Calculated properties

Compound & Method & Remark & lg(k$_{rev}$/s⁻¹) at 300 °C, site-normalised, unit coverages \\
\hline
Al(CH$_3$)$_2$Cl$_2$* → Al(CH$_3$)$_2$Cl* + Cl* on the Al-terminated Al$_3$Ti(110) surface & harmonic transition-state theory on rev-vdW-DF2 & this method missed its lab check on barriers; an adsorbate has partly split; the saddle is mainly another motion than the bond's breaking & 9.4 \\